Simulation summary

| compound | system | theory | remark | ΔE of ligand uptake [eV] |
|---|---|---|---|---|
| fluorinated α-Al2O3(0001), with 10.2 F per nm² | reaction Al* + F* + SiH4(g) → AlH* + SiH3F(g) at a top Al atom (originally bonded to 3 F and 3 O), in a rebuilt form of the surface, 1.37 nm² cell | ωB97M-V//r²SCAN+rVV10 | not checked against measurements; a state may be metastable; the starting site has a lower form; the surface has many rebuilt forms, and lower ones may exist | 0.65 |
| amorphous-phase HfO2, θ(F) = 6.7 nm⁻² | reaction Hf(hfac)2* + F* + Hhfac(g) → Hf(hfac)3* + HF(g) at a top Hf atom (originally bonded to 5 F and 1 O), 1.19 nm² supercell | ωB97M-V//r²SCAN+rVV10 | not checked against measurements; a state may be metastable; crowded by its periodic images; one patch of a glass that a learned potential made; the surface is metastable, as it has a lower form | -0.03 |
| clean In2O3(111) surface of the bixbyite phase | reaction InCl3(PMe3)* + PMe3(g) → InCl3(PMe3)2* at a top In atom (originally bonded to 5 O), 1.78 nm² supercell | rev-vdW-DF2//r²SCAN+rVV10 | not checked against measurements; a state may be metastable | -0.89 |
| amorphous AlF3 | reaction Al(CH3)2* + F* + CH4(g) → Al(CH3)3* + HF(g) at a top Al atom (originally bonded to 5 F), 1.39 nm² supercell | HSE06-D3(BJ)//r²SCAN+rVV10 | not checked against measurements; a state may be metastable; one site of one small amorphous model | 2.82 |
| adsorbate-free m-HfO2(-111) | reaction Hf(tfac)* + Htfac(g) → Hf(tfac)2* + H* (on O) (tfac = trifluoroacetylacetonate) at a top Hf atom (originally bonded to 6 O), 1.31 nm² supercell | ωB97M-V//r²SCAN+rVV10 | not checked against measurements; a state may be metastable | -2.46 |
| β-ZrF4(100) + 1 ZrF4 unit | reaction ZrCl* + F* + HCl(g) → ZrCl2* + HF(g) at the added Zr atom (originally bonded to 6 F), 1.54 nm² supercell | rev-vdW-DF2//r²SCAN+rVV10 | not checked against measurements | 0.30 |
| fluorinated β-Ga2O3(010), with 11.6 F per nm² | reaction Ga(py)* + pyridine(g) → Ga(py)2* (py = pyridine) at a top Ga atom (originally bonded to 3 F and 2 O), 1.37 nm² cell | rev-vdW-DF2//r²SCAN+rVV10 | not checked against measurements; a state may be metastable; crowded by its periodic images; the surface is metastable, as it has a lower form | -0.16 |
| β-ZrF4(-111) surface | reaction ZrCl* + F* + SiCl4(g) → ZrCl2* + SiFCl3(g) at a top Zr atom (originally bonded to 6 F), 1.80 nm² supercell | RPBE//r²SCAN+rVV10 | not checked against measurements | 0.27 |
| LaF3(0001) surface | reaction LaI* + F* + SiI4(g) → LaI2* + SiFI3(g) at a top La atom (originally bonded to 9 F), 1.33 nm² supercell | rev-vdW-DF2//r²SCAN+rVV10 | not checked against measurements | -0.54 |
| HfF4(100) surface | reaction Hf* + F* + Ga(NMe2)3(g) → Hf(NMe2)* + GaF(NMe2)2(g) at a top Hf atom (originally bonded to 6 F), 1.52 nm² supercell | ωB97M-V//r²SCAN+rVV10 | not checked against measurements | -0.01 |
| fluorinated wurtzite ZnO(10-10), with 11.9 F per nm² | reaction Zn(hfac)* + F* + Hhfac(g) → Zn(hfac)2* + HF(g) at a top Zn atom (originally bonded to 4 F and 1 O), 1.34 nm² cell | rev-vdW-DF2//r²SCAN+rVV10 | not checked against measurements; the surface is metastable, as it has a lower form | -0.35 |
| GaF3(01-12) (6-fold coordinated site) | reaction Ga* + F* + Al(CH3)3(g) → Ga(CH3)* + AlF(CH3)2(g) at a top Ga atom (originally bonded to 6 F), 2.01 nm² supercell | rev-vdW-DF2//r²SCAN+rVV10 | not checked against measurements; a state may be metastable | -1.43 |
| amorphous AlOF | reaction Al(Me2amd)* + F* + H(Me2amd)(g) → Al(Me2amd)2* + HF(g) (Me2amd = N,N'-dimethylacetamidinate) at a top Al atom (originally bonded to 4 F and 2 O), in a rebuilt form of the surface, 1.39 nm² cell | rev-vdW-DF2//r²SCAN+rVV10 | not checked against measurements; a state may be metastable; one site of one small amorphous model | 1.55 |
| pristine rutile TiO2(110) | reaction Ti(CF3COO)3* + CF3COOH(g) → Ti(CF3COO)4* + H* (on O) at a top Ti atom (originally bonded to 5 O), 1.15 nm² supercell | HSE06-D3(BJ)//r²SCAN+rVV10 | not checked against measurements; a state may be metastable; crowded by its periodic images; sensitive to the slab's thickness | -0.90 |
| α-cristobalite SiO2(101) slab with a surface concentration of 4.9 F atoms per nm² | reaction Si* + F* + HCOOH(g) → Si(HCOO)* + HF(g) at a top Si atom (originally bonded to 3 O and 1 F), 1.63 nm² supercell | RPBE//r²SCAN+rVV10 | not checked against measurements | 0.70 |